Simulation summary

compound; symmetry; system; theory; remark; result
PdCr₃N; R3̄m, no. 166; Sn on the Pd site (Sn(Pd)), 1/7 substitution; DFT (r2SCAN); "not the ground state; doubtful: it includes the strain energy of another functional's geometry"; ΔE_sub -0.23 eV
Zn₃CdS₃Se; Amm2, no. 38; neutral Li in an interstitial position (Liᵢ), 32-atom supercell, referenced to the pure elements; DFT-LDA; doubtful: it includes the strain energy of another functional's geometry; formation energy 0.18 eV
Al₂NiSc; -; (001) thin film, ≈13 Å thick, Al → Zn substitution at the outermost Al sites; hybrid DFT (HSE06); doubtful: the average over energy may be far from the value at the Fermi level itself, and can even change the other way; density of states within about 0.2 eV of the Fermi energy 0.459 states/eV per atom
Zn₆Cu₂Mn; C2/m, no. 12; (001) face, thickness t = 11.3 Å; DFT (r2SCAN); not the ground state; γ_surf 1.29 J/m²
AlIn₅N₄P₂; P3m1, no. 156; -; DFT (PBEsol); -; formation enthalpy -0.06 eV atom⁻¹
Ga₃Pt₄CaSr₂; P4̄m2, no. 115; neutral vacancy on the Pt sublattice (V(Pt)) (site 1 of 3), supercell of 30 atoms; r2SCAN-L; -; density of states within about 0.4 eV of the Fermi energy 0.484 states/eV per atom
Rh₃Ir; -; (111) thin film, ca. 11 Å thick; vdW-DF3-opt2; -; density of states within about 0.2 eV of the Fermi energy 1.458 states/eV per atom
Ir2Zn2B; P4/mbm; (100) surface, 5.7 Å film; hybrid DFT (HSE06); -; calculated electronic band gap 0.00 eV
SnMgSi₂O₆; R3, no. 146; nanosheet, 2L; r2SCAN+D3(BJ); -; cleaving energy 0.36 J/m²
TiSc₄As₅; I4/m, no. 87; (100) face, thickness t = 8.4 Å; PET-OMat-S (machine-learned potential); -; γ_surf 0.93 J/m²
Zn₃HgCd₂S₆; P3m1, no. 156; Sb on the S site (Sb(S)) (next to 1 Hg and 3 Zn), 1/18 substitution; hybrid DFT (HSE06); doubtful: a missing or small moment may come from starting with too little spin, or none; "net μ_spin per cell 0.000 μ_B; maximum local spin moment 0.000 μ_B"
In₃AgPt₂Y₃; P6̄2m, no. 189; (101̄0) face, thickness t = 6.7 Å; hybrid DFT (HSE06); -; density of states within about 0.2 eV of the Fermi energy 0.626 states/eV per atom